First-principles data

amorphous In₂O₃, In atom (bonded to 5 O; to 6 O without the defect; 2.64 Å from the defect) at an O vacancy (charge +2; the missing O was bonded to 3 In; nearest metals In at 2.2 Å, In at 2.4 Å, In at 2.6 Å, In at 3.0 Å and In at 3.4 Å)
functional: DFT-r2SCAN
remark: such values missed their lab check, which had only other elements; a learned potential made the glass; the sign means little, as η is near 1
quadrupole coupling C_Q of ¹¹⁵In: -141 MHz
field-gradient asymmetry η: 0.93